Co-Rh-Ni compound Co$_2$Rh$_4$Ni$_5$ [P$\bar{1}$] / PBEsol+DMFT / largest long-lived d-shell local moment in the paramagnetic state 1.077 μ_B / largest instantaneous d-shell moment m$_{inst}$ 1.726 μ_B / ratio of the quasiparticle effective mass to the band mass 2.110